First-principles data

According to DFT (PBEsol), Cs2KI3 in P-3m1 has a K_0 of 11 GPa. At the DFT (PBEsol) level, LaCu2Ga3 in P6/mmm shows a V/N of 17 Å³/atom. According to GAM, AuBr3Rb4 in Cmmm, #65 has a K_0 of 13 GPa. According to optB86b-vdW, Co9MoV2 in P-3m1, #164 (remark: doubtful: it includes the strain energy of another functional's geometry) has an E_form of -0.2 eV atom⁻¹. According to evGW0@r2SCAN, GaAl2Sb3 in P3m1 (at 8 GPa) has a calculated energy band gap of 1.5 eV. At the r2SCAN meta-GGA level, BePbSb2 in I-42d, #122 ((100) biaxial strain, ε = -1%) shows a V/N of 29 Å³/atom. At the GW (G₀W₀@r2SCAN) level, c-Zr3N4 in I-43d shows a calculated energy band gap of 1.2 eV. Experiment gives it a band gap of 1.6 eV (cubic (c-Zr3N4)). At the r2SCAN meta-GGA level, Y2VSbO8 in I-4m2 shows a conduction-band effective mass of 1.04 m_e.